{"compound": "a-SiO₂ (4.1 OH/nm²)", "system": "Mo(CO)6 adsorbed on a full inhibitor layer of 1,2,4-triazole (bound by triazole + OH* → C2H2N3* + H2O; 3.4 per nm²), less one molecule per cell,, slab cell with a surface area of 1.45 nm²", "method": "r2SCAN+rVV10", "remark": "one patch of a glass that a learned potential made; the slab has a lower form", "shortest distance from the molecule's O to an inhibitor's H [Å]": 2.48, "Δz of the precursor's Mo from the undisturbed layer's top heavy atom, positive above it [Å]": 0.4, "net charge of the adsorbed molecule by Bader charge analysis [e]": -0.02}